Calculated properties

hexagonal BeNaP(11-20) surface (P-6m2, no. 187), 20.1 Å thick layer | hybrid DFT (HSE06) | ionization energy: 4.33 eV
trigonal Al5NiSc3 (P31m, no. 157), neutral argon interstitial, pure-element reservoirs, 27-atom supercell | DFT (PBEsol) | defect formation energy: 6.13 eV
monoclinic FeRu8Sc6Sn3 (Cm, no. 8), near pair | DFT (PBEsol) | density of states within about 0.4 eV of the Fermi level: 0.772 states/eV per atom | spin polarisation near the Fermi level: -16.58 % | net spin moment of the cell: 3.426 μB | largest spin moment on one atom: 1.876 μB
cubic Au2GdIn(110) surface (Fm-3m, no. 225), 7.3 Å thick layer | DFT (PBEsol) | mean distance to the nearest neighbour: 2.953 Å | distance between the film's outermost nuclei: 4.904 Å | shortest distance between two atoms: 2.946 Å